DFT results

B19′ ZrCu (r2SCAN structure, axes a < b < c) was studied in PBEsol + Boltzmann transport with a constant relaxation time (remark: the same calculation in r2SCAN missed its lab check on Hall coefficients for a constant mean free path; the lattice has imaginary phonons at 295 K in one or more functionals; the mean Hall coefficient's sign depends on the scattering that is assumed), where its ordinary weak-field Hall coefficient at 295 K (negative if electron-like) (averaged over directions) equals -0.849 ×10⁻¹⁰ m³/C.